Computed values

* amorphous ternary oxide containing indium and gallium in a mole ratio of 3 to 1, O atom (bonded to 2 In and 1 Ga; 3.11 Å from the defect) at an O vacancy (charge 0; the missing O was bonded to 3 In and 1 Ga; nearest metals Ga at 1.6 Å, In at 2.0 Å, In at 2.3 Å, In at 2.7 Å and Ga at 3.4 Å): r²SCAN (remark: not checked against measurements; a learned potential made the glass; it may ionize in a larger cell; with the core hole its sign may differ) initial-state O 1s binding-energy shift (relative to its element's mean in the defect-free film) 0.18 eV, initial-state O 1s binding-energy shift (relative to the same atom without the defect) 0.14 eV